Computed values

- aqueous equilibrium [VO(OH)3] + Cl⁻ + H2O + H⁺ ⇌ [VO2Cl(H2O)3]: ωB97M-V/C-PCM//B3LYP-D4 with no outer waters and a literature proton hydration energy (remark: not checked against measurements, and ωB97M-V/SMD's mean absolute error on binding constants is 8.1 log units) log K_eq at 25 °C -6.4
- the aqueous equilibrium [Hf(OH)2(H2O)6]²⁺ + H2O2 ⇌ [Hf(HO2)(OH)(H2O)5]²⁺ + 2 H2O, ligand, in any protonation state: peroxide: ωB97M-V/SMD//B3LYP-D4 with 12 explicit outer waters plus a DLPNO-CCSD(T) correction found without them (remark: not checked against measurements, and ωB97M-V/SMD's mean absolute error on binding constants is 1.8 log units) log K_eq at 25 °C 6.0
- aqueous equilibrium [TeCl(OH)3(H2O)2] + Cl⁻ + H⁺ ⇌ [TeCl2(OH)2(H2O)] + 2 H2O: LC-ωPBE-D3(BJ)/SMD//B3LYP-D4 with no outer waters and a literature proton hydration energy (remark: not checked against measurements, and ωB97M-V/SMD's mean absolute error on binding constants is 8.1 log units) log K_eq at 25 °C 8.2
- the aqueous equilibrium [Ge(OH)4] + H4SiO4 ⇌ [Ge(H3SiO4)(OH)3] + H2O, ligand, in any protonation state: silicate: LC-ωPBE-D3(BJ)/SMD//B3LYP-D4 with no outer waters (remark: not checked against measurements, and ωB97M-V/SMD's mean absolute error on binding constants is 8.1 log units) log K_eq at 25 °C -0.3
- solution-phase exchange [SiF3(OH)2]⁻ + HF ⇄ [SiF4(OH)]⁻ + H2O (solvent: water): r2SCAN-D4/SMD//B3LYP-D4 with no outer waters (remark: not checked against measurements, and ωB97M-V/SMD's mean absolute error on binding constants is 8.1 log units) log K_eq at 25 °C 7.2
- solution-phase exchange [VO2(OH)2]⁻ + HF ⇄ [VO2F(OH)]⁻ + H2O (solvent: water): PBE0-D3(BJ)/SMD//B3LYP-D4 with no outer waters (remark: not checked against measurements, and ωB97M-V/SMD's mean absolute error on binding constants is 8.1 log units) log K_eq at 25 °C 7.8
- solution-phase reaction C2H5NO2 + [Ge(OH)6]²⁻ → H2O + [Ge(C2H4NO2)(OH)5]²⁻ (solvent: water), ligand, in any protonation state: glycinate: PBE0-D3(BJ)/SMD//B3LYP-D4 with no outer waters (remark: not checked against measurements, and ωB97M-V/SMD's mean absolute error on binding constants is 8.1 log units) log K_eq at 25 °C 5.3
- solution-phase exchange [Ge(OH)5]⁻ + C4H6O6 ⇄ [Ge(C4H4O6)(OH)3(H2O)]⁻ + H2O (solvent: water), ligand, in any protonation state: L-tartrate: PBE0-D3(BJ)/SMD//B3LYP-D4 with 12 explicit outer waters (remark: not checked against measurements, and ωB97M-V/SMD's mean absolute error on binding constants is 1.8 log units) log K_eq at 25 °C 12.0